First-principles data

| crystal | method | interface energy [J/m^2] |
|---|---|---|
| Mo$_{3}$Si/Si(110) | DFT-r2SCAN | 1.28 |
| K/Si(111) | DFT-r2SCAN | 0.431 |
| Pd$_{2}$Ge/Si(111) | DFT-r2SCAN | -0.190 |
| ErSb/AlGaSb$_{2}$(001) | DFT-r2SCAN | 0.504 |